Calculated properties

Task: estimate the r2SCAN result for CsLuF4 in Cmcm (gap: HSE06, wavelength: 589, thickness: 500).
Answer: calculated Kane energy of the transition across the least direct gap 0.37 eV